Task: estimate the HISS result for interstitial H near the interface of amorphous La2O3 on amorphous SiO2 (5.3 Å into the amorphous La2O3 from interface 2, bonded to 1 O at charge +1, bonded to 3 La at charge -1) (remark: one site in one model; not converged with the cell's size; the same calculation in HSE06 missed its lab check).
Answer: +1/-1 trap level above the valence band edge of amorphous La2O3 3.78 eV